DFT results

compound & symmetry & case & theory & result \\
\hline
KY$_{2}$AuO$_{5}$ & P4/mbm & - & HSE06 & theoretical smallest direct band-gap energy E$_{g}$,dir 3.20 eV; theoretical E$_{gap}$ with SO coupling 3.13 eV \\
In14N9 & I-4m2 & - & r2SCAN+rVV10 & volume per atom 18 Å3/atom \\
Zr$_{5}$SnB$_{8}$Bi & P3m1 & - & r2SCAN+rVV10 & formation energy from the elements -0.9 eV/atom \\
Al$_{3}$TiMo$_{6}$N$_{12}$ & P312 & - & r²SCAN & formation energy from the elements -1.0 eV/atom \\
MoB$_{4}$ (10-11) & R-3m & - & LDA & electron work function 5.8 eV \\
EuBi$_{11}$O$_{11}$(SO$_{3}$)$_{6}$F & P1 & - & HSE06 & theoretical electronic band gap 0.6 eV \\
Ge$_{3}$Te$_{2}$O$_{12}$ & P2$_{1}$3 & - & HSE06 & net magnetization 0.0 μ_B/atom \\
YNi$_{3}$Al$_{4}$O$_{12}$ & Im-3 & $\mathrm{V_{O}}^{×}$ center, O-rich & r²SCAN & E$_{f}$ 3.1 eV \\
DyMgCu$_{4}$ & F-43m & - & r²SCAN & bulk elastic modulus 105 GPa \\
Y$_{2}$Pd$_{2}$O$_{7}$ & Fd-3m & - & GW (G₀W₀@r2SCAN) & theoretical electronic band gap 2.4 eV \\
KLiNi$_{6}$Sb$_{2}$O$_{12}$ & C2/m & - & r2SCAN+U & mean surface energy of the equilibrium morphology 0.68 J m⁻²; area fraction of the dominant facet family in the Wulff shape 55 %; particle flatness (Wulff model) 2.85; elongation of the equilibrium crystal shape 1.02; Wulff crystal sphericity 0.76; E$_{f}$ of a 5 nm nanoparticle -1.418 eV/atom \\
La$_{6}$PtGa$_{2}$ (21-30) & P-62m & - & r²SCAN & γ$_{surf}$ 0.9 J m⁻² \\